Computed values

CrPt3Se8, 2D sheet
functional: r²SCAN
remark: not the ground state; doubtful: it includes the strain energy of another functional's geometry
ΔE_mix vs. isostructural 2D CrSe2 and 2D PtSe2: 34.59 meV/atom